Calculated properties

Task: estimate the r2SCAN result for ordered Ba0.75Sr0.25CuSb [C2/m].
Answer: heat of formation -0.83 eV/atom